* single In adatom on Si(100)-(2×1), with one OH and one H on each dimer, and every OH on the same side of the row: r²SCAN+rVV10 (remark: may depend on the cell and k-mesh) nearest H neighbor distance in the transition-state geometry of the most favorable hop 2.57 Å, adatom height at the transition state of the easiest hop, relative to the clean surface's outermost atom -1.44 Å, absolute Hirshfeld spin moment of the adatom at the saddle point of the easiest hop 0.00 μB